First-principles data

Calculations on La on Hf's site next to Ta on Hf's site in HfO2 in Pca21 (charge -1, spin 1/2, about C1 symmetry, nucleus: Hf with 7 O at 2.04 to 2.24 Å, 3.51 Å from the atom with the most spin) with PBEsol on HSE06 geometries (remark: the electron may be partly the host's own) yield a net spin on the atom (in its Voronoi cell) of 0.005 electrons.
Calculations on a complex of a vacancy on the silicon sublattice and substitutional vanadium on the silicon site in 4H-SiC (4H polytype, charge -1, spin 1, on the hexagonal site of Si and the quasi-cubic site of Si, about Cs symmetry, nucleus: C with 1 V at 1.77 Å and 2 Si at 1.84 Å, 3.41 Å from the atom with the most spin) with r²SCAN on HSE06 geometries yield a net spin on the atom (in its Voronoi cell) of 0.047 electrons.